At the r2SCAN+rVV10 level, methylsilane adsorbed on H/Si0.5Ge0.5(100)-(2×1) (two H per dimer, one on each atom) (simulation cell cross-section 1.22 nm²) (remark: one random arrangement of the alloy) shows a shortest distance from the molecule's Si to the surface's H of 2.98 Å.
According to r2SCAN+rVV10, methylsilane adsorbed on (110) face of silicon in which every outermost atom carries one hydrogen atom (simulation cell cross-section 1.25 nm²) has a shortest distance from the molecule's Si to the surface's H of 3.09 Å.